Simulation summary

zircon-type hafnium orthosilicate, P_Si–N_O pair, charge +1, spin 1/2, about Cs symmetry, nucleus: Hf with 7 O at 2.07 to 2.29 Å and 1 N at 2.24 Å, 2.24 Å from the atom with the most spin by HSE06 -> net spin on the atom (in its Voronoi cell) -0.005 electrons, net p spin on the atom (in its PAW sphere) -0.001 electrons, net d spin on the atom (in its PAW sphere) -0.006 electrons
zircon-type ZrSiO4, Y_Zr–F_O pair, charge +1, spin 1/2, about C1 symmetry, nucleus: F with 1 Si at 1.66 Å, 1 Y at 2.34 Å and 1 Zr at 2.57 Å, part of the defect, 3.02 Å from the atom with the most spin by r2SCAN on HSE06 geometries -> net spin on the atom (in its Voronoi cell) 0.001 electrons
4H-SiC (space group P63mc), interstitial Mo, 4H polytype, charge +3, spin 3/2, about C3v symmetry, nucleus: Si with 4 C at 1.88 to 1.91 Å, 3.69 Å from the atom with the most spin, mean of 3 alike by DD-PBE0 on HSE06 geometries (remark: the ground state is unsure) -> net spin on the atom (in its Voronoi cell) 0.012 electrons
m-zirconium dioxide, Sc_Zr–Cl_O pair, charge -1, spin 1/2, on the O site with 3 Zr at a mean 2.09 Å, about C1 symmetry, nucleus: Zr with 7 O at 2.03 to 2.30 Å, 4.0 Å from the atom with the most spin by PBEsol on HSE06 geometries -> net spin on the atom (in its Voronoi cell) 0.033 electrons
c-silicon, Ge_Si–Au_Si pair, charge 0, spin 3/2, about C3v symmetry, nucleus: Au with 3 Si at 2.42 Å and 1 Ge at 2.52 Å, part of the defect and with the most spin by HSE06 (remark: the ground state is unsure) -> net spin on the atom (in its Voronoi cell) 0.530 electrons, net s spin on the atom (in its PAW sphere) -0.011 electrons, net p spin on the atom (in its PAW sphere) 0.246 electrons, net d spin on the atom (in its PAW sphere) 0.111 electrons
zinc-blende GaAs (space group F-43m), Ir on Ga's site, charge 0, spin 1, about Cs symmetry, nucleus: Ir with 4 As at 2.38 to 2.41 Å, part of the defect and with the most spin by r2SCAN on HSE06 geometries (remark: the ground state is unsure) -> net spin on the atom (in its Voronoi cell) 0.885 electrons
β-silicon nitride, Ti_Si–Si_N pair, charge 0, spin 1/2, on the N site with 3 Si at a mean 1.73 Å, about Cs symmetry, nucleus: Si with 4 N at 1.71 to 1.75 Å, 3.62 Å from the atom with the most spin, mean of 2 alike by HSE06 -> net spin on the atom (in its Voronoi cell) 0.002 electrons, net s spin on the atom (in its PAW sphere) 0.001 electrons, net p spin on the atom (in its PAW sphere) 0.001 electrons
monoclinic HfO2 (space group P21/c), C on O's site next to W on Hf's site, charge -2, spin 1, on the O site with 4 Hf at a mean 2.20 Å, about C1 symmetry, nucleus: Hf with 6 O at 2.08 to 2.27 Å and 1 C at 2.16 Å, 3.26 Å from the atom with the most spin by PBEsol on HSE06 geometries -> net spin on the atom (in its Voronoi cell) 0.035 electrons
wurtzite gallium(III) nitride, S_N–Mn_Ga pair, charge +1, spin 2, about Cs symmetry, nucleus: Mn with 3 N at 1.90 to 1.97 Å and 1 S at 2.34 Å, part of the defect and with the most spin by r2SCAN on HSE06 geometries -> net spin on the atom (in its Voronoi cell) 3.664 electrons
hexagonal lanthana (space group No. 164), O_i–Ge_La pair, charge +2, spin 1/2, about C1 symmetry, nucleus: La with 7 O at 2.31 to 2.72 Å, 3.64 Å from the atom with the most spin by HSE06 -> net spin on the atom (in its Voronoi cell) 0.005 electrons, net s spin on the atom (in its PAW sphere) 0.001 electrons, net p spin on the atom (in its PAW sphere) 0.003 electrons, net f spin on the atom (in its PAW sphere) 0.001 electrons
HfZrO4 (space group Pc), Sr on Hf's site next to Ta on Hf's site, polar orthorhombic phase, Hf and Zr in alternate (001) planes, charge -2, spin 1/2, about C1 symmetry, nucleus: Ta with 7 O at 2.02 to 2.33 Å, part of the defect and with the most spin by PBEsol on HSE06 geometries -> net spin on the atom (in its Voronoi cell) 0.536 electrons
zinc-blende SiGe (space group F-43m), Ta on Si's site, an ordered alloy, charge -1, spin 1, about Td symmetry, nucleus: Si with 4 Ge at 2.40 Å, 6.8 Å from the atom with the most spin, mean of 12 alike by PBEsol on HSE06 geometries -> net spin on the atom (in its Voronoi cell) 0.001 electrons
wurtzite aluminum nitride, Ga_Al–B_Al pair, charge +1, spin 1/2, about C1 symmetry, nucleus: Al with 4 N at 1.86 to 1.88 Å, 1.88 Å from the atom with the most spin, the higher in isotropic coupling's size of 2 such by r2SCAN on HSE06 geometries -> net spin on the atom (in its Voronoi cell) -0.002 electrons
beta-gallium(III) oxide (space group No. 12), Si_Ga–C_O pair, charge 0, spin 1/2, on the Ga site with 4 O at a mean 1.84 Å and the O site with 3 Ga at a mean 1.87 Å, about C1 symmetry, nucleus: Si with 3 O at 1.67 to 1.68 Å and 1 C at 1.77 Å, part of the defect, 1.77 Å from the atom with the most spin by DD-PBE0 on HSE06 geometries -> net spin on the atom (in its Voronoi cell) 0.029 electrons
tetragonal STO, Ru_Ti, charge 0, spin 1, about C1 symmetry, nucleus: Ru with 6 O at 1.90 to 2.01 Å, part of the defect and with the most spin by PBEsol on HSE06 geometries (remark: some of the distortion may be the host's own) -> net spin on the atom (in its Voronoi cell) 1.243 electrons
diamond (carbon), V_C–N_C pair, charge 0, spin 1/2, about Cs symmetry, nucleus: C with 4 C at 1.54 to 1.57 Å, 4.4 Å from the atom with the most spin, mean of 2 alike by r2SCAN on HSE06 geometries (remark: may be spin-contaminated) -> net spin on the atom (in its Voronoi cell) -0.033 electrons
cubic Y2O3 (space group Ia-3), Fe on Y's site, charge 0, spin 5/2, on the Y site with 6 O at a mean 2.28 Å, about S6 symmetry, nucleus: Y with 6 O at 2.25 to 2.32 Å, 3.44 Å from the atom with the most spin, mean of 6 alike by PBEsol on HSE06 geometries -> net spin on the atom (in its Voronoi cell) 0.004 electrons
diamond-cubic Ge (space group Fd-3m), Cu on Ge's site, at the measured lattice, charge -2, spin 1/2, about Cs symmetry, nucleus: Ge with 1 Cu at 2.30 Å and 3 Ge at 2.43 to 2.47 Å, 3.73 Å from the atom with the most spin, mean of 2 alike by DD-PBE0 on HSE06 geometries (remark: probably depends on the cell's size; sensitive to the k-mesh) -> net spin on the atom (in its Voronoi cell) 0.039 electrons
alpha-quartz silicon dioxide, Li_i–C_O pair, charge 0, spin 1/2, about C1 symmetry, nucleus: Si with 3 O at 1.61 to 1.63 Å and 1 C at 1.83 Å, 1.83 Å from the atom with the most spin by DD-PBE0 on HSE06 geometries -> net spin on the atom (in its Voronoi cell) 0.016 electrons
tetragonal rutile stannic oxide, Mo_Sn, charge +1, spin 1/2, about D2h symmetry, nucleus: Mo with 6 O at 1.94 to 1.99 Å, part of the defect and with the most spin by HSE06 -> net spin on the atom (in its Voronoi cell) 0.831 electrons, net s spin on the atom (in its PAW sphere) 0.005 electrons, net d spin on the atom (in its PAW sphere) 0.773 electrons, net f spin on the atom (in its PAW sphere) 0.001 electrons
zinc blende indium(III) phosphide, Ga_P, charge +3, spin 1/2, about Cs symmetry, nucleus: In with 4 P at 2.54 to 2.58 Å, 6.51 Å from the atom with the most spin, mean of 2 alike by PBEsol on HSE06 geometries (remark: this charge is never the stable one) -> net spin on the atom (in its Voronoi cell) 0.008 electrons